{"compound": "clean W(110)", "system": "reaction HfCpCl3 → Hf(C5H5)Cl2* + Cl* (HfCpCl3 = trichloro(cyclopentadienyl)hafnium) at a full inhibitor layer of bis(dimethylamino)dimethylsilane (bound by SiMe2(NMe2)2 → SiC4H12N* + C2H6N*; 1.3 per nm²), 1.48 nm² slab cell, gas phase at 10 Pa", "method": "transition-state theory on optB88-vdW//r²SCAN+rVV10", "remark": "not checked against measurements; with estimated vibrations", "common logarithm of the forward reaction rate coefficient (per second, from the adsorbed state) at 250 °C": -1.2}
{"compound": "a-HfO2 with an OH site density of 6.7 sites/nm²", "system": "reaction O-H* + HfCp(NMe2)3 → O-Hf(C5H5)(NMe2)2* + HNMe2 (HfCp(NMe2)3 = (cyclopentadienyl)tris(dimethylamido)hafnium) at a full inhibitor layer of butanethiol (bound by BuSH + OH* → C4H9S* + H2O; 3.3 per nm²), 1.19 nm² slab cell, gas phase at 10 Pa", "method": "transition-state theory on ωB97M-V//r²SCAN+rVV10", "remark": "not checked against measurements; one patch of a glass that a learned potential made; with estimated vibrations", "common logarithm of the forward reaction rate coefficient (per second, from the adsorbed state) at 250 °C": -4.4}
{"compound": "amorphous TiO2 with 4.1 OH per nm²", "system": "reaction [C2H3O2]* + Ru(tmm)(CO)3 → [C2H3O2]Ru(tmm)(CO)2* + CO (Ru(tmm)(CO)3 = tricarbonyl(trimethylenemethane)ruthenium) at a full inhibitor layer of acetic acid (bound by AcOH + OH* → C2H3O2* + H2O; 4.1 per nm²), less one molecule per cell,, 1.46 nm² cell, gas at 10 Pa", "method": "transition-state theory on ωB97M-V//r²SCAN+rVV10", "remark": "not checked against measurements; an unconfirmed saddle; one patch of a glass that a learned potential made; with estimated vibrations", "common logarithm of the forward reaction rate coefficient (per second, from the adsorbed state) at 250 °C": -4.8}
{"compound": "NH2/NH-terminated amorphous Si3N4 (4.3 NH2/nm², 4.3 NH/nm²)", "system": "reaction N-H* + Mo(MeCp)(CO)2(NO) → N-Mo(CO)2(NO)* + MeCpH (Mo(MeCp)(CO)2(NO) = dicarbonyl(methylcyclopentadienyl)(nitrosyl)molybdenum), 1.16 nm² slab cell, gas phase at 10 Pa", "method": "transition-state theory on HSE06-D3(BJ)//r²SCAN+rVV10", "remark": "r2SCAN+rVV10 missed its lab check on sticking probabilities; its edge-sharing tetrahedra may be unusually reactive; one patch of a glass that a learned potential made; the slab has a lower form; with estimated vibrations", "common logarithm of the forward reaction rate coefficient (per second, from the adsorbed state) at 250 °C": -1.1}
{"compound": "a-MoO3 surface (4.1 OH nm⁻²) representing the native oxide of molybdenum", "system": "reaction O-H* + Ru(C6H6)(chd) → O-Ru(chd)(C6H6·H)* (Ru(C6H6)(chd) = (benzene)(1,3-cyclohexadiene)ruthenium), 1.46 nm² slab cell, gas phase at 10 Pa", "method": "transition-state theory on optB88-vdW//r²SCAN+rVV10", "remark": "r2SCAN+rVV10 missed its lab check on sticking probabilities; a lower path may exist; from a constrained structure, not a true saddle; its electronic state is in doubt; one patch of a glass that a learned potential made; with estimated vibrations", "common logarithm of the forward reaction rate coefficient (per second, from the adsorbed state) at 250 °C": -8.5}
{"compound": "a-Al2O3 with an OH site density of 7.2 sites/nm²", "system": "reaction [C4H4N]* + MoCl5 → Cl* + [C4H4N]MoCl4 at a full inhibitor layer of pyrrole (bound by pyrrole + OH* → C4H4N* + H2O; 2.7 per nm²), 1.11 nm² slab cell, gas phase at 10 Pa", "method": "transition-state theory on HSE06-D3(BJ)//r²SCAN+rVV10", "remark": "not checked against measurements; from a constrained structure, not a true saddle; its electronic state is in doubt; one patch of a glass that a learned potential made; the slab has a lower form; with estimated vibrations", "common logarithm of the forward reaction rate coefficient (per second, from the adsorbed state) at 400 °C": -3.3}
{"compound": "Si(100)-(2×1), with one H on each dimer atom", "system": "reaction Si-H* + PH2(tBu) → Si-PH(tBu)* + H2 (PH2(tBu) = (tert-butyl)phosphine), 1.18 nm² cell, gas at 10 Pa", "method": "transition-state theory on rev-vdW-DF2//r²SCAN+rVV10", "remark": "this method missed its lab check on sticking probabilities; with estimated vibrations", "common logarithm of the forward reaction rate coefficient (per second, from the adsorbed state) at 250 °C": -4.5}
{"compound": "clean Ru(0001)", "system": "reaction Ru(dmbd)(CO)3 → Ru(dmbd)(CO)3* (between the inhibitors; Ru(dmbd)(CO)3 = tricarbonyl(2,3-dimethylbutadiene)ruthenium) at a full inhibitor layer of acetylacetone (enol) (bound by Hacac → C5H7O2* + ½ H2; 2.5 per nm²), less one molecule per cell,, 1.57 nm² slab cell, gas phase at 10 Pa", "method": "transition-state theory on optB88-vdW//r²SCAN+rVV10", "remark": "not checked against measurements; from a constrained structure, not a true saddle; the top may be a constrained point on the way into the layer; with estimated vibrations", "common logarithm of the forward reaction rate coefficient (per second, from the adsorbed state) at 250 °C": 8.1}
{"compound": "amorphous WO3 with 4.1 OH/nm² (model of the native oxide on W)", "system": "reaction Mo(NtBu)2(NMe2)2 → Mo(NtBu)2(NMe2)* + NMe2* (Mo(NtBu)2(NMe2)2 = bis(tert-butylimido)bis(dimethylamido)molybdenum), 1.46 nm² slab cell, gas phase at 10 Pa", "method": "transition-state theory on optB88-vdW//r²SCAN+rVV10", "remark": "r2SCAN+rVV10 missed its lab check on sticking probabilities; a lower path may exist; one patch of a glass that a learned potential made; with estimated vibrations", "common logarithm of the forward reaction rate coefficient (per second, from the adsorbed state) at 250 °C": 8.6}
{"compound": "bare TiN(100) surface", "system": "reaction triazole → C2H3N3* (with its ring open; triazole = 1,2,4-triazole), 1.16 nm² slab cell, gas phase at 10 Pa", "method": "transition-state theory on optB88-vdW//r²SCAN+rVV10", "remark": "r2SCAN+rVV10 missed its lab check on sticking probabilities; with estimated vibrations", "common logarithm of the forward reaction rate coefficient (per second, from the adsorbed state) at 250 °C": 2.6}
{"compound": "methylated amorphous SiO2 with 2.8 Si-CH3/nm² and 1.4 OH/nm² (model of SiOCH)", "system": "reaction O-[C3H9Si]* + SiH2(NEt2)2 → O-SiH2(NEt2)* + [C3H9Si]NEt2 (SiH2(NEt2)2 = bis(diethylamino)silane) at a full inhibitor layer of (dimethylamino)trimethylsilane (bound by SiMe3(NMe2) + H* → SiC3H9* + C2H7N; 0.7 per nm²), 1.45 nm² slab cell, gas phase at 10 Pa", "method": "transition-state theory on ωB97M-V//r²SCAN+rVV10", "remark": "not checked against measurements; an unconfirmed saddle; one patch of a glass that a learned potential made; the slab may have a lower form; with estimated vibrations", "common logarithm of the forward reaction rate coefficient (per second, from the adsorbed state) at 250 °C": -5.7}
{"compound": "bare Cu(111)", "system": "reaction Hf(MeCp)2Me(OMe) → Hf(MeCp)2(OMe)* + Me* (Hf(MeCp)2Me(OMe) = methoxo(methyl)bis(methylcyclopentadienyl)hafnium) at a full inhibitor layer of butanethiol (bound by BuSH → C4H9S* + ½ H2; 6.1 per nm²), 1.48 nm² cell, gas at 10 Pa", "method": "transition-state theory on optB88-vdW//r²SCAN+rVV10", "remark": "not checked against measurements; a surface atom is drawn up, over an unknown barrier; from a constrained structure, not a true saddle; with estimated vibrations", "common logarithm of the forward reaction rate coefficient (per second, from the adsorbed state) at 250 °C": -14.8}
{"compound": "clean C54-TiSi2(001)", "system": "reaction Hf(NMe2)4 → C8H23HfN4* + H* (by C-H scission; Hf(NMe2)4 = tetrakis(dimethylamido)hafnium) at a full inhibitor layer of butanethiol (bound by BuSH → C4H9S* + H*; 5.1 per nm²), less one molecule per cell,, 1.57 nm² slab cell, gas phase at 10 Pa", "method": "transition-state theory on rev-vdW-DF2//r²SCAN+rVV10", "remark": "not checked against measurements; an unconfirmed saddle; the slab has a lower form; with estimated vibrations", "common logarithm of the forward reaction rate coefficient (per second, from the adsorbed state) at 250 °C": -13.6}
{"compound": "bare Mo(110)", "system": "reaction Mo(PhEt)2 → C16H19Mo* + H* (by C-H scission; Mo(PhEt)2 = bis(ethylbenzene)molybdenum) at a full inhibitor layer of acetylacetone (enol) (bound by Hacac → C5H7O2* + ½ H2; 3.3 per nm²), 1.54 nm² cell, gas at 10 Pa", "method": "transition-state theory on optB88-vdW//r²SCAN+rVV10", "remark": "not checked against measurements; with estimated vibrations", "common logarithm of the forward reaction rate coefficient (per second, from the adsorbed state) at 250 °C": -7.9}
{"compound": "Si0.5Ge0.5(100)-2×1 surface with one hydrogen atom bonded to each end of every dimer", "system": "reaction Si-H* + BCl3 → Si-Cl* + BHCl2, 1.22 nm² slab cell, gas phase at 10 Pa", "method": "transition-state theory on optB88-vdW//r²SCAN+rVV10", "remark": "r2SCAN+rVV10 missed its lab check on sticking probabilities; one random arrangement of the alloy; with estimated vibrations", "common logarithm of the forward reaction rate coefficient (per second, from the adsorbed state) at 250 °C": 6.2}
{"compound": "hydroxylated monoclinic ZrO2(-111), with 4.5 bridging OH per nm²", "system": "reaction O-H* + Hf(MeCp)2Me(OMe) → O-Hf(MeCp)2(OMe)* + CH4 (Hf(MeCp)2Me(OMe) = methoxo(methyl)bis(methylcyclopentadienyl)hafnium), 1.33 nm² cell, gas at 10 Pa", "method": "transition-state theory on ωB97M-V//r²SCAN+rVV10", "remark": "r2SCAN+rVV10 missed its lab check on sticking probabilities; includes a rearrangement of the surface; other bonds change too; with estimated vibrations", "common logarithm of the forward reaction rate coefficient (per second, from the adsorbed state) at 250 °C": 6.1}